With DFT-LDA, we obtain for tin substituting for gallium (Sn_Ga) (site 2 of 6) in Ga6N5As (space group P3m1, no. 156) (5.56% Sn doping) a mean density of states in a window of roughly ±0.4 eV centred on EF of 0.105 states/eV per atom.
With GGA-PBEsol, we obtain for BaNbS3 (space group P63/mmc, no. 194) (remark: doubtful) a mean density of states in a window of roughly ±0.4 eV centred on EF of 0.289 states/eV per atom.
Calculations on TiNbN2 (space group P4/mmm, no. 123) with GGA-PBEsol yield a mean density of states in a window of roughly ±0.4 eV centred on EF of 0.458 states/eV per atom.
With r²SCAN, we obtain for MoReS2Te2 (space group Imm2, no. 44) a mean density of states in a window of roughly ±0.4 eV centred on EF of 0.388 states/eV per atom.
With AM05, we obtain for hcp Mg a mean density of states in a window of roughly ±0.4 eV centred on EF of 0.381 states/eV per atom.
With GGA-PBE, we obtain for O substituting for C in Hf4C3N (space group Pm-3m) (1 in 12) a mean density of states in a window of roughly ±0.4 eV centred on EF of 0.180 states/eV per atom.
With DFT-LDA, we obtain for a neutral W vacancy in WTaS4 (space group P-6m2) (24-atom cell) a mean density of states in a window of roughly ±0.4 eV centred on EF of 0.649 states/eV per atom.
With r²SCAN, we obtain for phosphorus substituting for silicon (P_Si) (site 2 of 3) in NbSi3C4 (space group P3m1, no. 156) (1/12 substitution) (remark: doubtful: the average over energy may be far from the value at the Fermi level itself, and can even change the other way) a mean density of states in a window of roughly ±0.4 eV centred on EF of 0.239 states/eV per atom.
Calculations on P substituting for C (site 1 of 3) in TiTa3C3 (space group R3m) (16.7% P) with DFT-LDA yield a mean density of states in a window of roughly ±0.4 eV centred on EF of 0.403 states/eV per atom.
With GGA-PBE, we obtain for a neutral missing carbon atom (v_C) (site 3 of 3) in Si5C3Ge2 (space group Cm, no. 8) (30 atoms per supercell) a mean density of states in a window of roughly ±0.4 eV centred on EF of 0.220 states/eV per atom.
With r2SCAN+D3(BJ), we obtain for Nb2WMoS8 (space group Pmm2) a mean density of states in a window of roughly ±0.4 eV centred on EF of 0.398 states/eV per atom.
With GGA-PBE, we obtain for Pd (space group Fm-3m) (remark: doubtful: the average over energy may be far from the value at the Fermi level itself, and can even change the other way) a mean density of states in a window of roughly ±0.4 eV centred on EF of 1.569 states/eV per atom.